| Crystal | Symmetry | System | Method | Remark | Result | experiment |
|---|---|---|---|---|---|---|
| Pd3Pt2Ge2Si3 | No. 156 | under 10 GPa | PBEsol | - | density of states N(E) averaged over approximately E_F ± 0.2 eV 0.392 states/eV per atom | - |
| VN (vanadium(III) nitride) | No. 225 | same cell size and shape as NbN | PBEsol+SOC | - | density of states N(E) averaged over approximately E_F ± 0.2 eV 1.242 states/eV per atom; max. atomic spin moment m_s 0.574 Bohr magnetons | - |
| ordered Ta1.5Nb1.5Pb | No. 155 | (0001)-plane biaxial strain: +2.4%, cell clamped out of plane | PBE | - | density of states N(E) averaged over approximately E_F ± 0.2 eV 1.055 states/eV per atom; ΔE vs. the undeformed cell 19.88 meV/atom; mean in-plane stress (negative in compression) 6.969 GPa | - |
| AgCsF3 | No. 140 | (001) in-plane biaxial strain of +2.4% | WC | - | density of states N(E) averaged over approximately E_F ± 0.2 eV 0.212 states/eV per atom; ΔE vs. the undeformed cell 1.849 meV/atom; mean in-plane stress (negative in compression) 0.984 GPa | - |
| Ta (elemental tantalum) | No. 229 | - | PBEsol | - | density of states N(E) averaged over approximately E_F ± 0.2 eV 1.310 states/eV per atom; mean carrier speed at the Fermi energy 6.089 10⁵ m/s; polarization-averaged intraband plasma energy 9.061 eV; direction-averaged resistivity scaling figure of merit (ρ_0λ) 4.141 10⁻¹⁶ Ω m² | plasma energy 6.2 eV |
| Mo2Ta | No. 69 | same cell size and shape as WMo2 | LDA (VWN) | - | density of states N(E) averaged over approximately E_F ± 0.2 eV 0.514 states/eV per atom; mean carrier speed at the Fermi energy 7.815 10⁵ m/s | - |
| SnPd3 | No. 187 | - | PBEsol | doubtful | density of states N(E) averaged over approximately E_F ± 0.2 eV 0.706 states/eV per atom | - |
| ordered Hf0.25Zr0.5Ti0.25N | No. 25 | (001) in-plane biaxial strain of -3% | PBEsol | - | density of states N(E) averaged over approximately E_F ± 0.2 eV 0.342 states/eV per atom; ΔE vs. the undeformed cell 37.03 meV/atom; mean in-plane stress (negative in compression) -18.26 GPa | - |